Calculated properties

Q: What does r2SCAN+rVV10 give for a neutral indium vacancy in In4Sb3Se [I-42m] (In-rich)?
A: The defect formation energy is -0.78 eV.

Task: estimate the r2SCAN result for a neutral oxygen vacancy in Y2Zn6Th2O6S7 [P-4m2] (O-rich).
Answer: defect formation energy 6.98 eV

Q: What does r2SCAN give for a neutral Ga vacancy in GaZr4N4 [Cmcm] (Ga-rich)?
A: The defect formation energy is -0.19 eV.

Task: estimate the r2SCAN+U result for a neutral nickel vacancy in Mg6NiFeO8 [I4/mmm] (Ni-rich).
Answer: defect formation energy 0.54 eV

Q: What does r2SCAN+rVV10 give for a neutral Cd vacancy in BaCdS2 [Pnma] (Cd-rich)?
A: The defect formation energy is 3.14 eV.

Task: estimate the r2SCAN+rVV10 result for a neutral Se vacancy in Ca3Al2As2Se2 [R-3m] (Se-rich).
Answer: defect formation energy 5.10 eV

Task: estimate the r2SCAN+U result for a neutral oxygen vacancy in Ti24Ta2O53 [C2] (O-rich).
Answer: defect formation energy 1.32 eV

Task: estimate the r2SCAN result for a neutral calcium vacancy in Ca8Sn2Te9 [P-3m1] (Ca-rich).
Answer: defect formation energy 4.67 eV

Q: What does r2SCANh give for a neutral O vacancy in Na11AgBiNb3O16 [Cm] (O-rich)?
A: The defect formation energy is 1.88 eV.

Q: What does r2SCAN give for a neutral N vacancy in Zr15SbO7N17 [P1] (N-rich)?
A: The defect formation energy is 1.21 eV.

Task: estimate the r2SCAN+rVV10 result for a neutral Se vacancy in Y8MgCd3Se16 [P-4m2] (Se-rich).
Answer: defect formation energy 3.64 eV

Q: What does r2SCAN give for a neutral oxygen vacancy in Cd2ScTaO6 [P2_1/c] (O-rich)?
A: The defect formation energy is 4.89 eV.